indium interstitial close to the amorphous HfO2/amorphous In3GaZn2O8 interface, interface 1, 0.7 Å deep in a-In3GaZn2O8, charge +3 bonded to 5 O, charge +1 bonded to 1 Hf + 3 O + 1 Zn; r²SCAN (remark: one site in one model; a metastable level in HSE06; the glass itself may hold the carrier; the same calculation in HSE06 missed its lab check); (+2/+1) charge transition level above the a-In3GaZn2O8 VBM 1.02 eV